Computed values

rVV10 gives TiIr2Al [#225] a volume of 15 Å³ per atom.